Computed values

compound; symmetry; case; method; remark; result
ZB indium phosphide; -; Ir_In; G₀W₀@r²SCAN + r²SCAN+rVV10 relaxation energies; "spin-orbit coupling matters here, and is left out; less sure for a partly filled d or f shell; not converged with the cell's size; not checked against measurements"; "(1+/2+) level relative to the valence band maximum 0.34 eV; (0/1+) level relative to the valence band maximum 0.88 eV; (1-/0) level relative to the valence band maximum 1.12 eV"
α-cristobalite SiO₂ (101) with silanol number αOH = 4.9 nm⁻² (single silanols); -; "N atom (in C16H42N4Zr; bonded to H, 2 C and Zr; donating an H bond to O) of reacted Zr(NEt2)4 (turned into C16H42N4Zr (with H2 from the slab, on O)), coverage 0.61 per nm²"; r²SCAN ΔSCF on r²SCAN+rVV10 geometries; "its lab check passed, but had no case like this; other products may be lower"; N 1s core-level binding energy (CLBE, from the surface's pre-adsorption vacuum level, aligned to one measured peak) 405.08 eV
surface reaction SiN(ads) → N(ads) + Si(ads) on Rh(211); -; -; RPBE//rev-vdW-DF2; not checked against measurements; surface reaction energy ΔE, each adsorbate in its own cell -0.57 eV
SrAl₂H₂; P3̄m1; r2SCAN structure; r²SCAN + Boltzmann transport with a constant mean free path; not checked against measurements; "three-axis average of the transverse orbital MR at a field-mean free path product of 100 T nm 2.4 %; three-axis average of the transverse orbital MR at a field-mean free path product of 1000 T nm 150 %; orbital magnetoresistance with field parallel to current (average of three axes, B times mean free path = 100 T nm) 0.75 %; orbital magnetoresistance with field parallel to current (average of three axes, B times mean free path = 1000 T nm) 24 %"
InGaZnO₄ (amorphous); -; "O atom (bonded to 2 In, 1 Ga and 1 Zn; 3.54 Å from the defect) at interstitial H (charge -1; as H on metal; nearest metals Ga at 1.7 Å, Zn at 1.7 Å, Zn at 2.8 Å, Ga at 3.1 Å and Zn at 3.2 Å)"; HSE06 on r²SCAN geometries; "such values missed their lab check; a learned potential made the glass; usually not the lowest form at this charge"; nuclear quadrupole coupling constant C_Q of ¹⁷O 3.12 MHz
gaseous HfEt(NMe2)3; -; name: tris(dimethylamido)(ethyl)hafnium; ωB97M-V//ωB97X-D3(BJ); -; "N 2p contribution to the hole orbital after ionisation without geometry relaxation 66 %; H 1s contribution to the hole orbital after ionisation without geometry relaxation 18 %; C 2p contribution to the hole orbital after ionisation without geometry relaxation 8 %; Hf 5d contribution to the hole orbital after ionisation without geometry relaxation 6 %; rms radius of the orbital vacated by ionization without geometry relaxation 1.8 Å"
gaseous BMe2Br; -; name: bromodimethylborane; ωB97M-V//ωB97X-D3(BJ); -; "Br 4p contribution to the hole orbital after ionisation without geometry relaxation 82 %; C 2p contribution to the hole orbital after ionisation without geometry relaxation 13 %; rms radius of the orbital vacated by ionization without geometry relaxation 1.7 Å"
gaseous nacnac; -; name: the neutral radical of the N,N'-dimethyl-2,4-pentanediiminato ligand; ωB97M-V without VV10//ωB97X-D3(BJ); -; permanent dipole moment (PDM) 1.55 D